DFT results

1. CoRh₂Ir (Pmmm): r2SCAN abs(m_spin) on Co (SOC) 2.08 μ_B, abs(m_spin) on Rh (SOC) 0.24 μ_B
2. CrFe₂Ir₃ (Cmmm): r2SCAN abs(m_spin) on Cr (SOC) 2.63 μ_B, abs(m_spin) on Fe (SOC) 3.12 μ_B